We ran LAK on r2SCAN geometries on an O atom (bonded to 1 In and 2 Ga at 1.84 to 2.12 Å) in InGaZnO₄ (amorphous, quench rate = 270 K/ps) (defect-free, quenched sample 4) (remark: such values missed their lab check; a learned potential made the glass) and found that its ¹⁷O C_Q is 4.70 MHz.